Simulation summary

diamond-cubic Ge [Fd-3m], Mn on Ge's site
functional: HSE06
remark: an unsure finite-size correction; not converged with the cell's size; spin-orbit coupling matters here, and is left out; less sure for a partly filled d or f shell; this method missed its lab check
charge-state transition level (0/1−) referenced to the VBM: 0.09 eV
charge-state transition level (0/1−) under the CBM: 0.66 eV
lab value: Ge (Fd-3m): defect level above the valence band = 0.16 eV (for Mn, 300 K, acceptor), defect level below the conduction band = 390 meV (single crystal, for Mn, acceptor, n-type, approximate, temperature-dependent resistivity)

2H-MoS2 [P63/mmc], Sc on Mo's site
functional: r2SCAN+rVV10 with HSE06 band edges
remark: less sure for a partly filled d or f shell; this method missed its lab check
charge-state transition level (0/1−) referenced to the VBM: 0.18 eV
charge-state transition level (0/1−) under the CBM: 1.29 eV
charge-state transition level (1−/2−) referenced to the VBM: 0.94 eV
charge-state transition level (1−/2−) under the CBM: 0.54 eV

zinc-blende GeSi, Mg-for-Si substitution
functional: DD-RSH-CAM
remark: may be too deep; a charge may not be stable
charge-state transition level (1−/2−) referenced to the VBM: 0.71 eV
charge-state transition level (1−/2−) under the CBM: 0.30 eV

beta-Si3N4 [P63/m], interstitial H, net spin 0 μB at charge +1 and 1 μB at charge 0, in a metastable form at charge 0
functional: DD-r2SCAN
remark: one charge is never the lowest (negative U)
charge-state transition level (1+/0) referenced to the VBM: 5.85 eV
charge-state transition level (1+/0) under the CBM: 1.10 eV